{"compound": "CuNiF₄", "space_group": "Cmmm", "system": "under uniaxial strain of -3% in the [100] direction", "method": "GGA-PBE", "remark": "doubtful", "net moment [μB per atom]": 0.2}
{"compound": "2H-SiC", "method": "GFN1-xTB (tight binding)", "theoretical band gap [eV]": 2.7, "lab value": "band gap = 3.2 eV (2H)"}
{"compound": "La₃Si₂N₃O₄", "space_group": "Immm", "system": "(001) biaxial strain, ε = +2.25%", "method": "GGA-PBE", "volume [Å³ per atom]": 12}
{"compound": "ordered WTaSi₁.₅Ge₀.₅", "space_group": "Pmm2", "method": "PET-OMAD-S (machine-learned potential)", "bulk modulus [GPa]": 191}
{"compound": "ordered AlSe₀.₅S₀.₅", "space_group": "Pmn2₁", "method": "GGA-PBE", "bulk modulus [GPa]": 34}
{"compound": "3R-MoSe₂", "system": "(0001) biaxial strain, ε∥ = -3%, ε⊥ = 0", "method": "GFN1-xTB (tight binding)", "remark": "doubtful: it relaxed to a cell whose proportions differ from the given one's by over 8%", "lowest optical phonon at the zone centre (negative if imaginary) [cm⁻¹]": 137.0}
{"compound": "Y2MgSnO6", "space_group": "P4/mmm", "method": "MACE-MPA-0 (machine-learned potential)", "volume [Å³ per atom]": 13}
{"compound": "GeSi15", "space_group": "Amm2", "method": "r²SCAN", "longest distance from Ge to its first shell of neighbours [Å]": 2.393}
{"compound": "HfZrN", "space_group": "Cmmm", "system": "+1% uniaxial strain along [010]", "method": "PET-OMat-S (machine-learned potential)", "energy relative to the unstrained cell [meV/atom]": 1.099, "uniaxial stress, positive in tension [GPa]": 2.209}
{"compound": "NbWCrSi₆", "space_group": "I4mm", "method": "GGA-PBE", "energy of formation [eV per atom]": -0.4}
{"compound": "ordered AlP₀.₅As₀.₅", "space_group": "R3m", "method": "GGA-PBE", "hole mass (harmonic mean over directions) [m_e]": 0.277}
{"compound": "WN", "space_group": "P6₃/mmc", "method": "GGA-PBE", "transverse speed of sound in a polycrystal [km/s]": 2.604, "elastic Debye temperature [K]": 402.5}